We ran GGA-PBEsol on cubic AsGa (No. 216) (in tension along [221], other stresses relaxed) (remark: not checked against measurements) and found that its critical engineering strain ε$_c$ at peak tensile stress is 20 %.

We ran RPBE on tetragonal BaO$_3$Ti (No. 99) (tetragonal perovskite structure, in tension along [100], other stresses relaxed) (remark: not checked against measurements; in r2SCAN the structure is unstable, or nearly so, even before it's strained; earlier instabilities weren't tested) and found that its critical engineering strain ε$_c$ at peak tensile stress is 25 %.

When tetragonal MoSi$_2$ (No. 139) (C11b structure, in tension along [001], other stresses relaxed) is calculated with RPBE (remark: not checked against measurements; in r2SCAN an instability sets in before the peak), the critical engineering strain ε$_c$ at peak tensile stress is 17.5 %.

We ran r²SCAN on cubic Ta (No. 229) (in tension along [111], other stresses relaxed) (remark: not checked against measurements; the structure may change to another form before the highest stress; in r2SCAN an instability sets in before the peak) and found that its critical engineering strain ε$_c$ at peak tensile stress is 37.5 %.

We ran GGA-PBEsol on rhombohedral LiNbO$_3$ (No. 161) (LiNbO3-type structure, in tension along [2-1-10], other stresses relaxed) (remark: not checked against measurements) and found that its critical engineering strain ε$_c$ at peak tensile stress is 8.0 %.

We ran GGA-PBEsol on SiO2 (P3121) (α-quartz structure, in tension along [0001], other stresses relaxed) (remark: not checked against measurements; in r2SCAN an instability sets in before the peak) and found that its critical engineering strain ε$_c$ at peak tensile stress is 45 %.

We ran r²SCAN on TiSi2 (Fddd) (C54 structure, axes b < a < c, in tension along [101], other stresses relaxed) (remark: not checked against measurements) and found that its critical engineering strain ε$_c$ at peak tensile stress is 15.7 %.

We ran RPBE on cubic AlRu (No. 221) (in tension along [111], other stresses relaxed) (remark: not checked against measurements; in r2SCAN an instability sets in before the peak) and found that its critical engineering strain ε$_c$ at peak tensile stress is 17.5 %.